{"formula": "fluorinated monoclinic ZrO2(001), with 7.5 bridging F per nm², after replacing 0.9 O per nm² by 2 F each", "case": "1.07 nm² cell", "xc": "r2SCAN+rVV10", "remark": "a rebuilt layer, which a real surface needn't reach; from a provisional projection", "ICOHP_avg of unbroken back bonds to F and O (pre-modification, surface Zr that bonds to 1 added F) [eV]": -3.94, "⟨ICOHP⟩ after modification (intact back bonds to F and O, surface Zr with 1 added F) [eV]": -4.01}